DFT results

Compound	Space group	Method	net magnetization [Bohr magnetons per atom]
SnCuNaS3	Cmcm	r²SCAN+rVV10	0.0
ZnCo(SeO3)2	Pnn2	r²SCAN+U	0.0